{"formula": "tetragonal intermetallic La3CoBi", "sg": "I4/mcm, no. 140", "case": "Sn_Bi center, substituted fraction x = 1/6", "xc": "PET-OMat-S (machine-learned potential)", "remark": "doubtful", "substitution energy [eV]": 0.18}
{"formula": "Mg2Zn3S5", "sg": "I-4m2", "case": "(100) surface, 3.9 Å film", "xc": "GAM", "calculated bandgap energy [eV]": 3.21}
{"formula": "monoclinic calcium zinc germanide (CaZn3Ge2)", "sg": "C2/m, no. 12", "xc": "DFT (r2SCAN)", "shortest interatomic distance [Å]": 2.484}
{"formula": "Ti2Nb2C3N", "sg": "R-3m", "xc": "vdW-DF3-opt2", "DOS near EF (about ±0.2 eV) [states/eV per atom]": 0.344}
{"formula": "intermetallic ScPt2In", "case": "(110)-oriented film, ~7 Å thick", "xc": "DFT-LDA", "calculated bandgap energy [eV]": 0.00}
{"formula": "monoclinic Mo2STeSe2", "sg": "Pm, no. 6", "xc": "r2SCAN+rVV10", "E_f [eV/atom]": -0.64}
{"formula": "antiperovskite Sm3AlC", "case": "V_Al (q = 0) center, vs. pure elements, 40 atoms/cell", "xc": "hybrid DFT (HSE06)", "remark": "doubtful: it includes the strain energy of another functional's geometry", "E_form [eV]": 2.29}
{"formula": "intermetallic Au2Al", "case": "(110)-oriented film, t ≈ 10 Å, outermost Au atoms replaced with Hg", "xc": "hybrid DFT (HSE06)", "calculated bandgap energy [eV]": 0.00}
{"formula": "triclinic ordered HgTe0.5S0.5", "sg": "P1, no. 1", "xc": "PET-OMAD-S+D3(BJ) (machine-learned potential)", "cell volume per atom [A^3/atom]": 24.6}
{"formula": "Lu4Zr3O12", "sg": "P-1", "xc": "RS-DDH", "calculated largest energy gap near the Fermi level [eV]": 6.465, "calculated E_LUMO − E_HOMO [eV]": 6.465}
{"formula": "LaCoPoO6", "sg": "P312", "case": "(11-20) surface, 10.4 Å film", "xc": "hybrid DFT (HSE06)", "E_vac − E_VBM [eV]": 6.81}
{"formula": "monoclinic titanium palladium sulfide (Ti4PdS8)", "sg": "C2/m, no. 12", "case": "V_S (q = 0) center (site 2 of 3), 26-atom host supercell", "xc": "BEEF-vdW", "DOS near EF (about ±0.4 eV) [states/eV per atom]": 0.507}
{"formula": "orthorhombic intermetallic TaNb3W5", "sg": "Imm2, no. 44", "xc": "DFT (PBEsol)", "E_f [eV/atom]": -0.06}
{"formula": "monoclinic Mg2SnGe3O6", "sg": "Cm, no. 8", "xc": "DFT (PBEsol)", "remark": "doubtful: the cell and its end members may not have kept one structure", "ΔH_mix relative to MgSn2O3 (C2/m) and MgGe2O3 (C2/m) [meV atom⁻¹]": 12.34}
{"formula": "IrTe6I3", "sg": "R-3c", "xc": "rev-vdW-DF2", "calculated largest energy gap near the Fermi level [eV]": 0.725, "calculated E_LUMO − E_HOMO [eV]": 0.725}
{"formula": "orthorhombic intermetallic Ti5TaAl6", "sg": "Cmmm, no. 65", "case": "Al_Ti (q = 0) center (next to 8 Al, 1 Ta and 3 Ti), 36-atom host supercell", "xc": "DFT (r2SCAN)", "average outward breathing displacement of the defect's nearest neighbours [Å]": -0.013, "maximum displacement of a host atom from its unrelaxed position [Å]": 0.076}
{"formula": "monoclinic intermetallic Pd2Ag5", "sg": "C2/c, no. 15", "case": "(001) facet, 11.0 Å thick film", "xc": "DFT (r2SCAN)", "mean nearest-neighbor separation [Å]": 2.781, "slab thickness between the outermost nuclei [Å]": 10.34, "shortest interatomic distance [Å]": 2.721}
{"formula": "tetragonal intermetallic Sr2PdNi3Sn4", "sg": "P-4m2, no. 115", "xc": "optB88-vdW", "DOS near EF (about ±0.4 eV) [states/eV per atom]": 0.623}
{"formula": "tetragonal tantalum molybdenum oxide (TaMoO4)", "sg": "I4_1md, no. 109", "case": "(100) facet, 10.3 Å thick film", "xc": "DFT (PBEsol)", "remark": "doubtful: the cell isn't fully relaxed", "specific surface energy [J m⁻²]": 1.36}
{"formula": "LaMnFeSi2", "sg": "I-4m2", "case": "(100) surface, 5.9 Å film", "xc": "DFT (PBEsol)", "total magnetic moment per atom [μ_B/atom]": 0.73}
{"formula": "FeNi5", "sg": "Amm2", "case": "Au substituting for Fe, 1 in 6", "xc": "DFT (PBEsol)", "substitution energy [eV]": 0.98}
{"formula": "orthorhombic manganese gallium germanide (Mn4GaGe)", "sg": "Cmcm, no. 63", "xc": "SevenNet-l3i5 (machine-learned potential)", "remark": "doubtful: the cell and its end members may not have kept one structure", "ΔH_mix relative to Mn2Ge (I4/mmm) and Mn2Ga (I4/mmm) [meV atom⁻¹]": -6.981}
{"formula": "orthorhombic intermetallic NbAu2", "sg": "Cmcm, no. 63", "case": "(001) facet, 12.0 Å thick film", "xc": "rev-vdW-DF2", "DOS near EF (about ±0.2 eV) [states/eV per atom]": 0.574}
{"formula": "tetragonal nickel bismuth oxide (NiBi2O6)", "sg": "P4_2/mnm, no. 136", "case": "(001) facet, 9.8 Å thick film", "xc": "hybrid DFT (HSE06)", "total magnetic moment per atom [μ_B/atom]": 0.00}
{"formula": "monoclinic hafnium titanium nitride (Hf2TiN3)", "sg": "P2_1/m, no. 11", "case": "S_N center (next to 5 Hf and 1 Ti), substituted fraction x = 1/12", "xc": "MACE-MPA-0 (machine-learned potential)", "substitution energy [eV]": 2.56}
{"formula": "rhombohedral PbCdSTe", "sg": "R3m, no. 160", "xc": "DFT (PBEsol)", "remark": "without LO-TO splitting", "highest-frequency Γ mode without LO–TO splitting [1/cm]": 179}
{"formula": "WMo2VS8", "sg": "P3m1", "xc": "rVV10", "unit cell dimension a [Å]": 3.214, "c [Å]": 24.66}
{"formula": "tetragonal intermetallic FePd2Ni5", "sg": "I4/mmm, no. 139", "xc": "MACE-MPA-0 (machine-learned potential)", "remark": "without LO-TO splitting", "highest-frequency Γ mode without LO–TO splitting [1/cm]": 245}
{"formula": "rhombohedral hafnium zirconium titanium nitride (HfZr2Ti4N7)", "sg": "R3m, no. 160", "case": "O_N center (site 4 of 7), 4.76% O doping", "xc": "DFT (r2SCAN)", "unit cell dimension a [Å]": 3.108, "c [Å]": 53.08, "mean dopant-site bond length (CN = 6) [Å]": 2.313, "change in cell volume per atom [%]": 0.230}
{"formula": "NaAgN2O4", "sg": "Fdd2", "case": "(100) surface, 3.8 Å film", "xc": "DFT (PBEsol)", "E_vac − E_VBM [eV]": 5.79}
{"formula": "orthorhombic In2Ga2P3As", "sg": "Amm2, no. 38", "case": "O_i (q = 0) center, 32-atom host supercell", "xc": "DFT (r2SCAN)", "maximum displacement of a host atom from its unrelaxed position [Å]": 0.465}
{"formula": "YScPt", "sg": "P-62m", "xc": "SCAN+rVV10", "remark": "doubtful: it includes the strain energy of another functional's geometry", "E_f [eV/atom]": -1.19}